* Hf6PtSn (space group Pm-3), neutral Sn-on-Pt antisite, 32-atom cell, from the pure elements: DFT-HSE06 (remark: doubtful: it includes the strain energy of another functional's geometry) defect formation energy 0.86 eV
* Cd6Se5Te (space group P31m, trigonal): DFT-r2SCAN volume 29.9 Å³/atom
* NiCu3Al3 (space group R3m, rhombohedral): DFT-r2SCAN energy of formation -0.18 eV/atom
* (100) Zn4STe3 surface (space group I-42m, tetragonal), 8.8 Å slab: PBEsol+D3 (remark: doubtful: it includes the strain energy of another functional's geometry) surface energy 0.91 J/m2